r²SCAN run on tetragonal Zn4SrSi3 (P4/mmm) finished: orbital-resolved DOS at EF for Sr 4d (eV⁻¹ per Sr atom) = 0.15, orbital-resolved DOS at EF for Zn 3d (eV⁻¹ per Zn atom) = 0.014, orbital-resolved DOS at EF for Si 3p (eV⁻¹ per Si atom) = 0.37
r²SCAN+U run on monoclinic VYF7 (P21/c) finished: VB effective density of states at 300 K = 7.2e+20 per cm³, energy offset ΔE to the next same-spin valence band = 0.00 eV, depth of the opposite-spin valence-band top below the VBM = 2.26 eV